First-principles data

Within rev-vdW-DF2, atomic H adsorbed on Co/Si-terminated CoSi(100) precovered with 0.6 iPr-dad per nm² (1.56 nm² cell, iPr-dad: 1,4-diisopropyl-1,4-diazabutadiene) is found to have a nearest-neighbour H_ads–Co_surf distance of 1.50 angstrom.